* Mo₃Ti₃N₄ (P4mm): DFT-HSE06 V/N 11 Å³/atom
* Al₃NiCoRu (P4mm): DFT-r2SCAN electron-phonon resistivity at 300 K 9 μΩ·cm
* PtFe2 (Fm-3m): TM density of states N(E) averaged over approximately E_F ± 0.2 eV 1.185 states/eV per atom, average Fermi velocity 2.800 10⁵ m/s, spin polarization near the Fermi level -69.99 %, maximum local spin moment 3.053 μ_B
* orthorhombic indium orthovanadate, +1.6% [100] uniaxial strain: DD-r2SCANH computed energy band gap 5.8 eV
* Nb₂TaSb₃ (I4₁md): mBEEF V/N 20 Å³/atom
* HgBe₃Te₄ (P4̄3m): PET-OMAD-S (machine-learned potential) V/N 25 Å³/atom
* Mo₂B₃ (Imm2): r2SCAN-L computed energy band gap 0.0 eV
* TiAg₂CaS₄ (I4̄): DFT-PBEsol V/N 24 Å³/atom